LaPdCd2 (space group Cmcm) was studied in DFT-PBE, where its density ρ equals 8.21 g/cm³, its ΔE vs. competing phases equals -54 meV per atom, its energy of cohesion equals 2.95 eV atom⁻¹ and its density of states at the Fermi level equals 0.47 per eV per atom.
Within DFT-r2SCAN, iron vanadium oxide (Fe2V4O13) (space group P4/m) is found to have a density ρ of 2.15 g/cm³ and an energy of cohesion of 5.66 eV atom⁻¹. Measurements on Fe2V4O13 (phase not stated) find a density of 3.12 g/cm³ (crystalline phase).
cesium rubidium platinum phosphide (CsRbPtP2) (space group Cmcm) was studied in DFT-r2SCAN, where its density ρ equals 5.08 g/cm³, its ΔE vs. competing phases equals 13 meV per atom and its energy of cohesion equals 3.43 eV atom⁻¹.
Within DFT-r2SCAN, vanadium iron boride (VFeB2) (space group Pmma) is found to have a density ρ of 6.21 g/cm³, a ΔE vs. competing phases of 65 meV per atom, an energy of cohesion of 5.99 eV atom⁻¹ and a density of states at the Fermi level of 0.39 per eV per atom.